DFT results

compound & space group & functional & remark & largest atomic moment [μB] & magnetisation [T] & size of the spin polarisation at Fermi level [%] & lead of parallel spins over the best other order [meV per magnetic atom] \\
\hline
Cu1 Pd3 & #139 & r2SCAN & the magnetic order is undecided & 0.21 & 0.11 & 13 & 1 \\